Calculated properties

We ran a test of r2SCAN+rVV10's magnetic order (no splitting calculated) on TlCoCl3 (thallium cobalt trichloride) (space group No. 194) and found that its average altermagnetic spin splitting (HSE06) is 0.000 eV.
We ran a test of r2SCAN+U's magnetic order (no splitting calculated) on TiOF (titanium(III) oxyfluoride) (space group No. 31) and found that its average altermagnetic spin splitting (HSE06) is 0.000 eV.
We ran a test of r2SCAN's magnetic order (no splitting calculated) on Mg2ScCr3S8 (space group No. 166) and found that its average altermagnetic spin splitting (HSE06) is 0.000 eV.
We ran a study of an altermagnet's splitting in HSE06 (with r2SCAN+U's k-mesh correction) on FeICl (space group I212121) (remark: from a coarse k-mesh) and found that its average altermagnetic spin splitting (HSE06) is 0.053 eV.